compound & case & functional & net atomic (Bader) charge on the original adsorbate atoms [e] & shift in the local vacuum level above the surface upon adsorption [eV] \\
\hline
InMe3 adsorbed on bare diamond(100), with symmetric dimers (2×1) & coverage 0.99 per nm², reacted: split into InCH3 (on C) and 2 × CH3 (on C), 2 In-C bonds opened & r2SCAN+rVV10 & 0.89 & -1.22 \\